First-principles data

When orthorhombic ordered Sn0.5Si0.5O2 in #18 is calculated with r2SCAN+rVV10 (remark: doubtful), the hole effective mass (harmonic mean over directions) is 2.127 m0. When orthorhombic Mo2NbTi in #44 is calculated with DFT-PBEsol, the D(E) averaged from about 0.2 eV below to about 0.2 eV above E_F is 0.843 states/eV per atom and the average v_F is 4.384 10⁵ m/s. When tetragonal S4SnTi in #82 is calculated with DFT (LDA), the CBM effective mass is 0.60 m0. We ran PBE+D3(BJ) on rhombohedral HgPbTe2 in #160 (remark: doubtful: the gap is so narrow that the bands may be inverted) and found that its CBM effective mass is 0.25 m0.